| formula | symmetry | theory | remark | mixing energy relative to MoSe2 and MoS2 in the R3m structure [meV/atom] |
|---|---|---|---|---|
| Mo3Se5S | Cm | DFT (LDA) | doubtful: it includes the strain energy of another functional's geometry | -0.160 |